Simulation summary

When vanadium incorporated on the Ge sublattice in GeO2 in I4/m (25% V) is calculated with r2SCAN50, the calculated gap between filled and empty levels is 6.096 eV, the net spin moment of the cell is 1 μB and the largest spin moment on one atom is 0.879 μB.